1. substitutional nitrogen impurity (N_O) in an amorphous oxide of Ga and Zn in the atomic ratio 2:1, O site originally coordinated by three Ga at 1.86, 1.92 and 2.02 Å, Fermi level at the CBM, relative to ½N2 and ½O2: DD-PBE0 (remark: a learned potential made the glass; not checked against measurements, and a related check on crystals missed; one site in one model) formation energy at charge -1 2.67 eV
2. Ru(C2H4) adsorbed on Ru(10-11): r2SCAN+rVV10//rev-vdW-DF2 (remark: the same calculation in rev-vdW-DF2 missed its lab check) formation energy referenced to solid Ru and gas-phase CH4 and H2 1.68 eV